Computed values

Formula, Space group, Method, Sc 3d contribution to N(EF) in states per eV per Sc atom, W 5d contribution to N(EF) in states per eV per W atom, Al 3p contribution to N(EF) in states per eV per Al atom
Sc2WAl3, P63/mmc, r2SCAN meta-GGA, 0.64, 0.71, 0.22